the reaction Rh(C2H4)2(Cp)* + H* → Rh(C2H4)2* + CpH* on Rh(100)
functional: harmonic transition-state theory on r2SCAN+rVV10//rev-vdW-DF2
remark: the same calculation in rev-vdW-DF2 missed its lab check on barriers; an adsorbate's ring lies on the surface, and has nearly left its metal; the path may rise further; the barrier may be far too high, as the path may not begin at the reactant's lowest pose; only an estimate, as no saddle converged
200 °C forward rate constant per site at unit coverages, log10(k/s⁻¹): 1.2
300 °C forward rate constant per site at unit coverages, log10(k/s⁻¹): 3.1
400 °C forward rate constant per site at unit coverages, log10(k/s⁻¹): 4.5

a-GaZnO (Ga:Zn = 1:1), O atom (neighbours Ga at 1.83 Å (which has 4 O), Ga at 1.85 Å (4 O), Zn at 2.01 Å (3 O); 3.2 Å from the defect) at an O vacancy holding one H (charge +1; as H on metal; the missing O was bonded to 2 Ga and 1 Zn; nearest metals Ga at 1.6 Å, Ga at 2.0 Å, Zn at 2.5 Å, Zn at 3.1 Å and Zn at 3.3 Å)
functional: r2SCAN
remark: such values missed their lab check; a learned potential made the glass
¹⁷O QCC (C_Q): 5.90 MHz
electric-field-gradient (EFG) asymmetry η: 0.53

the reaction H2O* → OH* + H* on Ir(111) precovered with 3.1 acac per nm², 1.61 nm² cell, acac: acetylacetonate
functional: rev-vdW-DF2
remark: this method missed its lab check on clean surfaces' barriers; the layer has a lower arrangement that the search missed; the barrier may be too high, as the path starts above the reactants' lowest state; counts from the reactant's rearranged layer; the top may be too high, as its layer is in a higher form than the reactant's; the search may have missed a lower arrangement of the layer; any barrier to entering the layer is left out
saddle-point energy with respect to the gaseous reactant: 0.04 eV

HfZrO4 in P2_1, No. 4, strontium incorporated on the hafnium sublattice, atomically ordered alloy
functional: HSE06
remark: the host's gap may be too narrow
ε(0/2-) − Ev: 1.22 eV
Ec − ε(0/2-): 4.51 eV

a-InGaO (In:Ga = 1:5), O atom (of those within 4 Å) whose 1s level changes most at interstitial H (charge -1)
functional: r2SCAN
remark: such values missed their lab check; a learned potential made the glass; some sites include a lasting rearrangement of the glass; most sites probably have a lower form
site-averaged magnitude of C_Q for ¹⁷O coordinated to 1 In and 2 Ga (8 sites): 5.66 MHz
site-averaged magnitude of C_Q for ¹⁷O coordinated to 1 In and 3 Ga (5 sites): 2.87 MHz

GaP, pair made of nitrogen incorporated on the phosphorus sublattice and tellurium incorporated on the phosphorus sublattice, charge +1, Cs symmetry, local vibrational mode: the 3rd highest of 3
functional: r2SCAN
harmonic frequency: 472 cm^-1
harmonic mode frequency ω (64-site supercell, Brillouin zone sampled at one point): 479 cm^-1
localised-mode wavenumber in the harmonic approximation for ¹⁵N rather than ¹⁴N on the defect's N site: 458 cm^-1

α-Al2O3 in R-3c, No. 167, pair made of hafnium incorporated on the aluminum sublattice and interstitial oxygen, charge 0, spin 1/2, about C1 symmetry, nucleus: Hf with 7 O at 2.00 to 2.21 Å, part of the defect, 3.8 Å from the atom with the most spin
functional: DD-PBE0 on HSE06 geometries
remark: this charge is never the stable one
spin density integrated over the atom's Voronoi cell: 0.016 electrons

Q³ α-cristobalite SiO2(101) surface (4.9 SiOH nm⁻²), band of the Hf-O stretch of O bonded to C and Hf (mixed with the skeletal bend at O bonded to C and Hf; one mode per cell) at the reacting site after the step O-HfCl3* + glycol → O-HfCl2(OCH2CH2OH)* + HCl (earlier: HfCl4 binds at O-H and loses Cl as HCl), 1.6 nm² per periodic cell
functional: r2SCAN+rVV10
remark: such values missed their lab check in r2SCAN+rVV10; the product may have lower forms
harmonic vibrational frequency: 536 cm^-1
harmonic freq. (deuterated, H → D): 512 cm^-1

uncovered Ge(100)-p(2×2) with buckled surface dimers, reaction SiCl4 → SiCl3* + Cl* (dissociative adsorption), in-plane supercell area 1.28 nm²
functional: transition-state theory on RPBE//r2SCAN+rVV10
remark: r2SCAN+rVV10 missed its lab check on barriers
log10 of the rate in s⁻¹ per unoccupied site for gas-phase reactant at 1 Torr crossing the barrier at 100 °C: -11.9
log10 of the rate in s⁻¹ per unoccupied site for gas-phase reactant at 1 Torr crossing the barrier at 200 °C: -9.1
log10 of the rate in s⁻¹ per unoccupied site for gas-phase reactant at 1 Torr crossing the barrier at 300 °C: -7.2
log10 of the rate in s⁻¹ per unoccupied site for gas-phase reactant at 1 Torr crossing the barrier at 400 °C: -5.9

zinc-blende GaAs in F-43m, Te on As's site next to interstitial H, charge 0, C3v symmetry
functional: PBEsol at r2SCAN's lattice
H-Ga bond distance at the defect in the 64-site cell with one k-point: 1.632 angstrom

tausonite (SrTiO3), cerium incorporated on the strontium sublattice
functional: DD-RSH-CAM
remark: less sure for a partly filled d or f shell; not checked against measurements
ε(2+/+) − Ev: 1.84 eV
Ec − ε(2+/+): 2.42 eV

cubic SrTiO3 (Pm-3m) with Cl/(Cl+O) = 1.23% (6.2×10²⁰ cm⁻³), neutral dopants in a periodic supercell, undoped r2SCAN lattice parameters, without SOC
functional: r2SCAN
remark: not checked against measurements; forms that distort the whole host were lower
relative band velocity at EF (doped/undoped, with the dopant-array band-folding correction): 0.99
band-unfolding weight on the Fermi surface: 96 %
projection of the band onto Cl atoms at the Fermi surface: 0.1 %
wavefunction weight of the undoped band on the replaced atom at kF: 0.0 %

Mo3Si(110) surface reaction SiF4* → SiF3* + F* (Si-terminated slab, 14.8 at./nm² of preadsorbed Si), slab cell with a surface area of 1.35 nm²
functional: RPBE//rev-vdW-DF2
remark: the layer has a lower arrangement that the search missed
saddle-point energy with respect to the gaseous reactant: 1.57 eV
ΔETS relative to the clean surface (gas-phase reference for both): 0.43 eV

a-InZnO (In:Zn = 1:1), Zn atom (bonded to 4 O; 3.26 Å from the defect) at an O vacancy (charge 0; the missing O was bonded to 4 In; nearest metals In at 1.4 Å, In at 2.0 Å, In at 2.4 Å, In at 2.5 Å and Zn at 3.3 Å)
functional: r2SCAN
remark: not checked against measurements; a learned potential made the glass; with the core hole its sign may differ
ΔEB(Zn 1s, initial state) with respect to the pristine-film Zn average: 0.32 eV
initial-state ΔBE(Zn 1s) vs. the same atom without the defect: 0.03 eV

AlN(0001) with 0.75 F per top-layer Al atom, surface Al atom (bonded to 3 N and F; 1.8 Å below the adsorbate-free surface's top heavy atom; one of 3 alike) beside reacted SiMe3Cl (split into C3H9Si (on F) and Cl (on Al)), adsorbate coverage of 1.00 per nm²
functional: HSE06 ΔSCF on r2SCAN+rVV10 geometries
remark: its lab check passed, but had no case like this; the slab has an unscreened polarization field; the slab's own field lowers the top's lines by roughly 0.55 eV against the substrate's; its calibration, in a metal, may not carry over; other products may be lower
BE(Al 2p3/2) relative to E_vac of the surface prior to adsorption (single-line experimental calibration): 81.02 eV

NiSi in Pnma, Sb on Si's site
functional: RPBE on r2SCAN geometries
remark: not checked against measurements
dissolution energy of Sb with elemental bulk Sb and Si as reference states: 1.59 eV